Simulation summary

CuBiTe<sub>2</sub> (P3m1) was studied in r2SCAN+rVV10, where its net magnetic moment equals 0.00 μB/atom. Within r2SCAN+rVV10, β-K2SO4-type potassium selenate is found to have a net magnetic moment of 0.00 μB/atom. ZnLi<sub>2</sub>F<sub>4</sub> (P4<sub>1</sub>22) was studied in PBE0, where its net magnetic moment equals 0.00 μB/atom. Within r2SCAN+rVV10, ordered MgSe<sub>0.2</sub>S<sub>0.8</sub> (I4/mmm) is found to have a net magnetic moment of 0.00 μB/atom. SmKGeSe<sub>4</sub> (P2<sub>1</sub>) was studied in r2SCAN+rVV10 (remark: 4f moments left out), where its net magnetic moment equals 0.00 μB/atom. ordered Zn<sub>2</sub>Hf<sub>0.125</sub>Ti<sub>0.875</sub>O<sub>4</sub> (C2) was studied in r2SCANh, where its net magnetic moment equals 0.00 μB/atom. PrRh2Pb (Pmma) was studied in r2SCAN meta-GGA (remark: 4f moments left out), where its net magnetic moment equals 0.00 μB/atom. Within r2SCAN+rVV10, Zn<sub>5</sub>Ce (P6/mmm) (remark: the magnetic order is undecided) is found to have a net magnetic moment of 0.18 μB/atom.